scandium hafnium boride (ScHf2B6) (space group P-31m), V_B^{0} center, pure-element reservoirs, 27-atom supercell by rMS-RPBEl (remark: doubtful: it includes the strain energy of another functional's geometry) → E_form 4.0 eV
Ti-Nb-Rh compound Ti4Nb4Rh (space group I4/mmm), Nb_Ti^{0} center, pure-element reservoirs, 27-atom supercell by rSCAN (remark: doubtful: it includes the strain energy of another functional's geometry) → E_form 0.0 eV
cadmium zinc selenide (Cd5ZnSe6) (space group P3m1), V_Se^{0} center (site 1 of 6), pure-element reservoirs, 36-atom supercell by r2SCAN → E_form 3.0 eV
lithium strontium silver oxide (LiSr2AgO4) (space group P4/mmm), Ag_Li^{0} center, pure-element reservoirs, 32-atom supercell by PBEsol → E_form 3.2 eV
V6Ge2P (space group P31m), v_V^{0} center (13-fold site), pure-element reservoirs, 27-atom supercell by MS0 (remark: doubtful: it includes the strain energy of another functional's geometry) → E_form 2.3 eV
Sc-Ni-Sn compound Sc3Ni8Sn (space group Cm), Sc_Ni^{0} center (site 2 of 4), pure-element reservoirs, 36-atom supercell by LDA (remark: doubtful: it includes the strain energy of another functional's geometry) → E_form 0.7 eV
Ti-Pd-Au compound Ti6PdAu (space group Pm-3), V_Ti^{0} center, pure-element reservoirs, 32-atom supercell by HSE06 (remark: doubtful: it includes the strain energy of another functional's geometry) → E_form 2.6 eV
Ge5Si2C (space group Cm), V_Ge^{0} center (site 2 of 5), pure-element reservoirs, 32-atom supercell by SOGGA11 (remark: doubtful: it includes the strain energy of another functional's geometry) → E_form 1.6 eV